Calculated properties

Al(EtCp)I adsorbed on Al/Ir-terminated IrAl(110) / rev-vdW-DF2 (remark: some starts fell apart, so it may be short-lived) / Al-I bond length within the adsorbate 2.53 Å
AlFI₂(ads) on NiAl(110) with Al/Ni termination / rev-vdW-DF2 (remark: a bond is so stretched that an adsorbate may be little more than its pieces; some starts fell apart, so it may be short-lived) / Al-I bond length within the adsorbate 2.49 Å
surface-bound Al(CH₃)ClI on aluminum-terminated θ-CuAl₂(001) / rev-vdW-DF2 / Al-I bond length within the adsorbate 2.75 Å